Formula	Case	Method	Remark	Log10 of the uptake rate on Ru(0001) over that on SiO2 (250 °C)	Log10 of the uptake rate on Ru(0001) over that on SiO2 (350 °C)
pristine Ru(0001) compared to a-SiO2 with a surface OH density of 4.1 per nm²	initial uptake of (2,4-dimethylpentadienyl)(ethylcyclopentadienyl)ruthenium after the inhibitor trimethoxy(propyl)silane (100 Pa; a full layer wherever it stays), p_precursor = 10 Pa	transition-state theory on r2SCAN+rVV10 (no better than guessing on published processes)	this method missed its lab check on sticking probabilities; first steps on ideal surfaces, not a film's selectivity; one patch of a glass that a learned potential made; the slab has a lower form; this approach missed its lab check on selectivity; uptake on Ru(0001) may be too high; uptake on SiO2 is rough	-7.7	-7.4